* alpha-gallium nitride, In-on-Ga substitution paired with a Mn-on-Ga substitution, charge 0, spin 2, about Cs symmetry, nucleus: Ga with 4 N at 1.94 to 1.95 Å, 3.15 Å from the atom with the most spin, mean of 2 alike: PBEsol on HSE06 geometries (remark: the isotropic part lacks core polarization) ⁶⁹Ga isotropic hyperfine coupling 19.4 MHz, Ga-69 dipolar hyperfine constant A_dip (A∥ = A_iso + 2A_dip) 0.99 MHz